an O dangling bond (backed by one Si) near the interface of SiO2 on Si(001) (model 3) (5.3 Å into the amorphous SiO2 from interface 1, total charge 0, reaction: O-H → bare O + H on a nearby anion) was studied in HISS + transition-state theory with a kT/h prefactor (remark: one path at one site in one model; not checked against measurements), where its log₁₀ of the forward reaction rate (s⁻¹) including zero-point energy at 125 °C equals -25.0, its log₁₀ of the forward reaction rate (s⁻¹) including zero-point energy at 400 °C equals -9.3, its base-10 logarithm of the reverse rate constant (s⁻¹) including zero-point energy at 125 °C equals 7.5 and its base-10 logarithm of the reverse rate constant (s⁻¹) including zero-point energy at 400 °C equals 9.9.